Formula & Symmetry & Method & Bulk modulus [GPa] \\
\hline
Li2CuP & F-43m & r2SCAN+rVV10 & 79 \\
ordered Hf$_{0.5}$Zr$_{0.5}$ & P$\bar{6}$m2 & DFT-r2SCAN & 103 \\
CoNi3Be5 & I4mm & DFT-r2SCAN & 193 \\
La3Sn & Pm-3m & r2SCAN+rVV10 & 44 \\
RuN$_3$Cl$_2$ & P$\bar{1}$ & r2SCAN+rVV10 & 24 \\
Cd$_2$InAsS$_2$ & Cmc2$_1$ & r2SCAN+rVV10 & 60 \\
ZrWO$_4$ & C2/m & r2SCAN+U & 231 \\
La$_3$GaN$_4$ & Pmc2$_1$ & DFT-r2SCAN & 88 \\
ordered SiTe$_{0.5}$S$_{1.5}$ & P2$_1$ & r2SCAN+rVV10 & 16 \\
Sc$_3$NiH$_4$ & P4/mmm & DFT-r2SCAN & 104 \\
V$_2$Te$_3$I$_4$ & P$\bar{3}$m1 & r2SCAN+D4 & 19 \\
InGa$_2$P$_3$ & I$\bar{4}$m2 & r2SCAN+rVV10 & 83 \\